Calculations on the Fe_Rh defect in RhAuSn₂ (P3̄m1, no. 164) (1 in every 9 substituted) with PBEsol (remark: doubtful) yield a total magnetic moment per cell of 1.449 μ_B.
With LDA, we obtain for the (101̄0) surface of Zr₆CN₂ (P3̄1m, no. 162) (14.7 Å thick film) a near-Fermi-level density of states (DOS, window half-width ≈ 0.2 eV) of 0.978 states/eV per atom.
With BEEF-vdW, we obtain for HfZrTaSe₆ (R3, no. 146) a near-Fermi-level density of states (DOS, window half-width ≈ 0.2 eV) of 0.420 states/eV per atom.
With r2SCAN, we obtain for the (100) surface of Sr₄Sb₂O (I4mm, no. 107) (4.9 Å thick film) a mean distance to the closest neighbouring atom of 2.767 Å, a distance between the top and bottom atomic planes of the slab of 4.595 Å and a shortest interatomic contact of 2.385 Å.
With r2SCAN, we obtain for Ni substituting for Rh in Sr3InRhO6 (R-3c) (1 in 4) (remark: doubtful: the run may have ended in a false, metastable or unconverged electronic or spin state) a substitution energy E_sub of 0.30 eV.
With HSE06, we obtain for the Te_As defect (next to 2 Ga and 2 In) in InGa₅P₄As₂ (Pm, no. 6) (1 in every 4 substituted) (remark: doubtful: the k-mesh, or the interpolation on it, may be too coarse) a calculated widest gap in the density of states around EF of 1.430 eV.
Calculations on the neutral Znᵢ defect in Ba₂Zn₃In₂ (C2/m, no. 12) (supercell of 28 atoms) with HSE06 yield a near-Fermi-level density of states (DOS, window half-width ≈ 0.4 eV) of 0.545 states/eV per atom.
With r2SCAN, we obtain for Ag2SiSTe2 (Cmc21) a hole conductivity effective mass (directional harmonic mean) of 0.686 mₑ and a 50th-percentile optical transition energy of 3.994 eV.
Calculations on La₂NbO₅ (I4/m, no. 87) with r2SCAN0 yield a calculated widest gap in the density of states around EF of 3.627 eV and a calculated E_gap (HOMO-LUMO) of 3.627 eV.
With r2SCAN0, we obtain for ordered CaBiO₂I₀.₂₅Br₀.₅Cl₀.₂₅ (P1, no. 1) a calculated band gap of 5.26 eV.
With r2SCAN, we obtain for the (010) surface of MgLa₃Pt₂AuIn₂ (Amm2, no. 38) (13.2 Å thick film) a workfunction of 2.69 eV.
With mBEEF, we obtain for the (010) surface of AuGaTe₃ (P1̄, no. 2) (6.4 Å thick film) a conduction band minimum below the vacuum level of 4.43 eV.
Calculations on the neutral V_Ni defect (site 5 of 5) in CrNi₁₄Cu (P4/mmm, no. 123) (supercell of 32 atoms) with r2SCAN+rVV10 yield a near-Fermi-level density of states (DOS, window half-width ≈ 0.4 eV) of 1.160 states/eV per atom, a spin polarization ratio near the Fermi energy of -46.14 %, a total magnetic moment per cell of 23.35 μ_B and a largest on-site spin moment of 2.765 μ_B.
With HISS, we obtain for the (100) surface of AuSn (Pnma, no. 62) (17.3 Å thick film) a calculated band gap of 0.00 eV. As measured, bulk AuSn (B8_1, P63/mmc) has a band gap of 0 eV (a metal, no gap).
Calculations on the neutral V_La defect in La₂PtAl₃ (R3̄m, no. 166) (vs. pure elements, 24 atoms/cell) with PBEsol yield an E_form of 2.49 eV.
With SCAN, we obtain for InTaO₄ (I4₁md, no. 109) a strong optical absorption onset E_onset at 10 μm⁻¹ of 4.440 eV, a R at 589 nm of 15.00 %, a refractive index at 589 nm of 2.264, an extinction coefficient at 589 nm of 0.000, a refractive index at 193 nm of 1.798 and an extinction coefficient at 193 nm of 1.366.